First-principles data

We ran r2SCAN + spin-orbit coupling on holes in CaO [Pm-3m] and found that its Seebeck coefficient at 900 K (doping 1e+18 per cm³) is 773 μV/K, its Seebeck coefficient at 900 K (doping 1e+19 per cm³) is 575 μV/K, its Seebeck coefficient at 900 K (doping 1e+20 per cm³) is 379 μV/K and its Seebeck coefficient at 900 K (doping 1e+21 per cm³) is 202 μV/K.
When free carriers (electrons) in Sr2Zn2O2SeS [P3m1] is calculated with r2SCAN + spin-orbit coupling, the Seebeck coefficient at 900 K (doping 1e+18 per cm³) is -484 μV/K, the Seebeck coefficient at 900 K (doping 1e+19 per cm³) is -289 μV/K and the Seebeck coefficient at 900 K (doping 1e+20 per cm³) is -119 μV/K.
When free carriers (electrons) in K2YF5 [Pnma] is calculated with HSE06 + spin-orbit coupling, the Seebeck coefficient at 900 K (doping 1e+18 per cm³) is -559 μV/K, the Seebeck coefficient at 900 K (doping 1e+19 per cm³) is -362 μV/K and the Seebeck coefficient at 900 K (doping 1e+20 per cm³) is -179 μV/K.
When free carriers (electrons) in Li2TiSiO5 [P4/nmm] is calculated with HSE06 + spin-orbit coupling, the Seebeck coefficient at 900 K (doping 1e+18 per cm³) is -804 μV/K, the Seebeck coefficient at 900 K (doping 1e+19 per cm³) is -606 μV/K, the Seebeck coefficient at 900 K (doping 1e+20 per cm³) is -408 μV/K and the Seebeck coefficient at 900 K (doping 1e+21 per cm³) is -212 μV/K.